Simulation summary

1. Y6InGaC2 in Fm-3m: PBEsol average volume per atom 22.6 Å³ per atom